When the Co-Rh-Al compound CoRhAl in F$\bar{4}$3m (on the lattice of CoCuAl) is calculated with DFT (r2SCAN), the mean distance to the nearest neighbour is 2.372 Å and the mean distance from the Rh site to its 8 nearest neighbours is 2.372 Å.
When BeHgZnS3 in Imm2 is calculated with rSCAN (remark: doubtful: it includes the strain energy of another functional's geometry), the formation energy is -0.7 eV per atom.
When the Ca-Mg-Pd-Ga compound Ca$_2$MgPd$_4$Ga$_3$ in P$\bar{4}$m2 is calculated with hybrid DFT (HSE06), the density of states within about 0.2 eV of the Fermi level is 0.347 states/eV per atom.
We ran LAK on calcium titanium nitride (Ca$_4$TiN$_4$) in P$\bar{1}$ (-3% uniaxial strain along [001]) and found that its calculated band gap is 2.0 eV.